Computed values

r2SCAN+rVV10 run on GaSb (100) (F-43m)/YInO3 (10-10) (P6_3cm) interface finished: interfacial work of separation = 1.21 J m⁻², shortest interatomic distance across the interface = 1.89 Å, dipole potential step across the interface = 1.31 eV
r2SCAN with hybrid band edges run on amorphous Si1O1.71N0.19 on 4H-SiC (remark: a learned potential made the glass) finished: valence band offset Ev(4H-SiC) − Ev(Si1O1.71N0.19) = 2.27 eV
HSE06 hybrid DFT run on CaO3 (Aea2) finished: computed band gap Eg = 4.67 eV
r2SCAN+rVV10 run on IrO2 (110) (P4_2/mnm)/Al (100) (Fm-3m) interface finished: interfacial work of separation = 3.73 J m⁻², shortest interatomic distance across the interface = 1.78 Å, work function of IrO2 minus that of Al = 1.67 eV
r2SCAN+rVV10 with HSE06 band edges run on Hf2S (10-10) (P6_3/mmc) deposited on TlBr (110) (Pm-3m) (remark: this method failed a lab check: a barrier's change between two metals on one substrate) finished: Schottky barrier Φn = -0.0740 eV, Schottky barrier Φp = 1.92 eV
r2SCAN+rVV10 run on Fm-3m Ag(100) on P63mc MoN(10-10) finished: interfacial work of separation = 2.05 J m⁻², shortest interatomic distance across the interface = 2.16 Å, work function of Ag minus that of MoN = -0.114 eV
r2SCAN+rVV10 run on ZnS (110) (F-43m)/Si3N4 (10-10) (P31c) interface finished: interfacial work of separation = 1.54 J m⁻², shortest interatomic distance across the interface = 2.00 Å, dipole potential step across the interface = 0.684 eV
r2SCAN+rVV10 with HSE06 band edges run on InSe (0001) (P6_3/mmc)/Al4C3 (0001) (R-3m) heterostructure finished: valence band offset Ev(InSe) − Ev(Al4C3) = -0.867 eV, conduction band offset Ec(InSe) − Ec(Al4C3) = -1.89 eV
r2SCAN meta-GGA run on NiTaO4 (I41md) finished: largest atom-resolved magnetic moment = 0.97 μB, magnetic polarization J = 0.18 T, energy change from FM to the most stable non-FM ordering = 28 meV per magnetic atom
r2SCAN+rVV10 with HSE06 band edges run on MnIr (101) (P4/mmm) deposited on MgCN2 (01-12) (R-3m) (remark: this method failed a lab check: a barrier's change between two metals on one substrate) finished: Schottky barrier Φn = 2.51 eV, Schottky barrier Φp = 2.52 eV
r2SCAN meta-GGA run on Sn2MgY (I-42m, tetragonal) finished: shear modulus = 42 GPa, Young modulus = 103 GPa
r2SCAN meta-GGA run on AlPtLi2(110) surface (F-43m, cubic) finished: vacuum work function = 3.87 eV
HSE06 with spin–orbit coupling run on Al0.9375Ga0.0625Sb/In0.25Ga0.75Sb on InAs0.625Sb0.375(001) finished: conduction band offset Ec(In0.25Ga0.75Sb) − Ec(Al0.9375Ga0.0625Sb) = -0.662 eV, valence band offset Ev(Al0.9375Ga0.0625Sb) − Ev(In0.25Ga0.75Sb) = -0.414 eV, computed Eg(Al0.9375Ga0.0625Sb) = 1.33 eV, computed Eg(In0.25Ga0.75Sb) = 0.250 eV
r2SCAN+rVV10 run on NaInSe2 (10-14) (R-3m)/Cu2CdSnTe4 (101) (I-42m) interface finished: interfacial work of separation = 0.361 J m⁻², shortest interatomic distance across the interface = 2.67 Å, dipole potential step across the interface = -0.426 eV
r2SCAN+rVV10 run on TeO2 (100) (P4_12_12)/MgTe (10-10) (P6_3mc) interface finished: interfacial work of separation = 1.02 J m⁻², shortest interatomic distance across the interface = 2.03 Å, dipole potential step across the interface = -1.50 eV
r2SCAN+rVV10 with HSE06 band edges run on CsS (011) (Immm)/CoF2 (100) (P4_2/mnm) heterostructure finished: valence band offset Ev(CsS) − Ev(CoF2) = 2.83 eV, conduction band offset Ec(CsS) − Ec(CoF2) = 0.563 eV
r2SCAN+rVV10 run on AlF3 (0001) (R-3c)/MoTe2 (0001) (P6_3/mmc) interface finished: interfacial work of separation = 0.183 J m⁻², shortest interatomic distance across the interface = 3.19 Å, dipole potential step across the interface = 0.0761 eV
r2SCAN+rVV10 run on Ta (100) (Im-3m)/HfN (100) (Fm-3m) interface finished: interfacial work of separation = 5.00 J m⁻², shortest interatomic distance across the interface = 2.21 Å, work function of Ta minus that of HfN = 2.08 eV
r2SCAN+rVV10 run on 1L-WSe2/1L-W0.5Mo0.5Te2 finished: binding energy Eb = 17.4 meV/Å², separation between the two sheets = 3.73 Å, interlayer dipole step = 0.0479 eV
r2SCAN+rVV10 run on WN (10-10) (P-6m2)/TiN (100) (Fm-3m) interface, coincidence cell 2 finished: interfacial work of separation = 1.56 J m⁻², shortest interatomic distance across the interface = 2.11 Å, work function of WN minus that of TiN = 2.21 eV
r2SCAN+rVV10 run on NbN (100) (Fm-3m)/HfZrO4 (001) (P2_1) [ferroelectric hafnia (100)] interface finished: shortest interatomic distance across the interface = 2.09 Å, dipole potential step across the interface = -1.26 eV
r2SCAN+rVV10 run on CrB (111) (Cmcm)/CaF2 (110) (Fm-3m) interface finished: shortest interatomic distance across the interface = 2.16 Å, dipole potential step across the interface = 1.68 eV
r2SCAN+rVV10 run on Mg (10-10) (P6_3/mmc)/AlGaN2 (010) (Pmc2_1) [wurtzite (10-10)] interface finished: shortest interatomic distance across the interface = 2.01 Å, dipole potential step across the interface = -1.02 eV
r2SCAN+rVV10 run on ScPtSb (100) (F-43m)/Ca4Al6O13 (100) (I-43m) interface finished: interfacial work of separation = 1.22 J m⁻², shortest interatomic distance across the interface = 1.97 Å, dipole potential step across the interface = 1.74 eV
r2SCAN+rVV10 run on Xe (110) (Fm-3m)/BaSiO3 (001) (P2_12_12_1) interface finished: interfacial work of separation = 0.148 J m⁻², shortest interatomic distance across the interface = 3.51 Å, dipole potential step across the interface = 0.0598 eV
r2SCAN+rVV10 with HSE06 band edges run on LaMg2 (100) (Fd-3m) deposited on Cu2WS4 (001) (I-42m) (remark: this method failed a lab check: a barrier's change between two metals on one substrate) finished: Schottky barrier Φn = 0.491 eV, Schottky barrier Φp = 1.81 eV
r2SCAN+rVV10 with HSE06 band edges run on AgInO2 (11-20) (R-3m)/HfS2 (0001) (P-3m1) heterostructure finished: valence band offset Ev(AgInO2) − Ev(HfS2) = 0.769 eV, conduction band offset Ec(AgInO2) − Ec(HfS2) = 0.540 eV
r2SCAN meta-GGA run on MoPt on amorphous HfO2 (remark: a learned potential made the glass; this method failed a lab check: effective work function on HfO₂) finished: effective work function = 4.25 eV
r2SCAN+rVV10 run on In (001) (I4/mmm)/Fe2B (101) (I4/mcm) interface finished: interfacial work of separation = 2.22 J m⁻², shortest interatomic distance across the interface = 2.46 Å, work function of In minus that of Fe2B = -0.114 eV
r2SCAN+rVV10 with HSE06 band edges run on Cmc21 HfGeTe4(010) on R-3m Th3N4(01-15) finished: valence band offset Ev(HfGeTe4) − Ev(Th3N4) = -0.0146 eV, conduction band offset Ec(HfGeTe4) − Ec(Th3N4) = -1.60 eV
r2SCAN+rVV10 with HSE06 band edges run on CuAlSe2 (110) (I-42d)/ScPtSb (110) (F-43m) heterostructure finished: valence band offset Ev(CuAlSe2) − Ev(ScPtSb) = -1.30 eV, conduction band offset Ec(CuAlSe2) − Ec(ScPtSb) = 0.232 eV
r2SCAN+rVV10 run on InP (110) (F-43m)/RuAs2 (010) (Pnnm) interface finished: interfacial work of separation = 0.922 J m⁻², shortest interatomic distance across the interface = 2.33 Å, dipole potential step across the interface = -0.455 eV